MGGAC predicts that ErIrSi3 (space group I4mm, No. 107) (uniaxial strain ∥ [001]: +1.6%) has a DOS within ~0.2 eV of EF of 1.088 states/eV per atom, a spin polarisation near the Fermi level of -80.22 % and a largest atomic spin magnetic moment of 2.626 μ_B.
PBEsol predicts that Ti3NbFe (space group C2/m) (at 4 GPa) has a DOS within ~0.2 eV of EF of 1.001 states/eV per atom.